formula, case, functional, remark, result
[Fe(C2O4)2(H2O)2]²⁻(aq), "octahedral, quintet, ligand bound by 4 carboxyl O; ligand, in any protonation state: oxalate", B3LYP-D4/C-PCM with no outer waters, -, shortest Fe–ligand bond distance among the carboxyl O donors 2.089 angstrom; maximum bond length d(Fe–O) to the ligand's carboxyl oxygen 2.159 angstrom; iron–water bond length 2.209 angstrom
"thermal ALD of Cu on Cu(111) from Cu(P(CH3)3)(acac), then CH3CH2I, then H2", "doses: 10 Pa for 2 s then 100 Pa for 10 s then 100 Pa for 10 s, with 5 s purges, acac: acetylacetonate", a mean-field microkinetic model on rev-vdW-DF2 (worse than guessing on published processes), "this model missed its lab check; the model has no sink for the precursor's carbon, so any that stays limits growth; unlimited, CVD-like growth from an endless supply of gas, with solid C favoured", net growth per cycle (GPC) of Cu at 400 °C 50 atoms/nm²
amorphous phase of In-Ga-Zn-O with 2:3:1 cation stoichiometry, "O atom (bonded to 2 In and 1 Ga; to 2 In, 1 Ga and 1 Zn without the defect; 3.37 Å from the defect) at interstitial H (charge +1; as a hydroxyl; nearest metals Ga at 2.6 Å, Zn at 2.6 Å, In at 2.7 Å, In at 2.7 Å and In at 2.7 Å)", LAK on r2SCAN geometries, such values missed their lab check; a learned potential made the glass; the structure isn't a minimum in HSE06; includes a lasting rearrangement of the glass, ¹⁷O NMR quadrupolar coupling parameter C_Q 3.08 MHz
Ru at the coincidence interface of Mo(110) with N-terminated WC-type TaN(0001), "one solute atom per 1.05 nm², matched at 15:14 surface cells, rotated by 0.4°, TaN strained by 1.4% and -0.7%", RPBE, "the same calculation in r2SCAN missed its lab check; an idealized interface, with no sites tried inside the TaN; the fracture surfaces are metastable", "Rice-Wang change in work of separation per solute atom, solute on the TaN fracture surface (negative if embrittling) 1.00 eV"
amorphous gallium-zinc oxide (5:1 Ga:Zn), "O atom (bonded to 3 Ga; to 3 Ga and 1 Zn without the defect; 2.78 Å from the defect) at an O vacancy (charge 0; the missing O was bonded to 3 Ga and 1 Zn; nearest metals Ga at 1.6 Å, Ga at 1.8 Å, Ga at 2.1 Å, Zn at 2.7 Å and Ga at 3.5 Å)", DFT-r2SCAN, such values missed their lab check; a learned potential made the glass, ¹⁷O NMR quadrupolar coupling parameter C_Q 3.78 MHz; electric field gradient asymmetry parameter 0.45
a shorted capacitor of polar (Pca21) Hf0.5Zr0.5O2 (111) between Pt(111) electrodes, "6 cation planes thick, ordered alloy, fcc Pt strained to fit the film, abrupt single-domain model, polarization counted from cubic fluorite, with 1 O removed for each outermost cation at its top interface, polarized toward the top interface", PBEsol on r2SCAN+rVV10 geometries, not checked against measurements; an electrode reconstructed; the film became polar in the plane at an interface, electric field in the film perpendicular to the interfaces (positive in the polarisation direction) -5.9 MV/cm
H2O* dissociation to OH* and H* on the Rh(111) surface at a Cp precoverage of 1.9 nm⁻², supercell area of 1.57 nm², r2SCAN+rVV10//rev-vdW-DF2, not checked against measurements; the slab's lower magnetic state isn't used, reaction energy with each species adsorbed separately -0.27 eV
H/Si(100)-(2×1) with one H at each end of every dimer, "reaction Si-H* + Ge2H6 → Si-GeH3* + GeH4 (ligand exchange on a hydrogen-ended surface; GeH3 = germyl), cell area 1.18 nm²", transition-state theory on r2SCAN+rVV10, not checked against measurements, log10(k/s⁻¹) from the adsorbed state at 300 °C -7.4; log10(k/s⁻¹) from the adsorbed state at 400 °C -4.4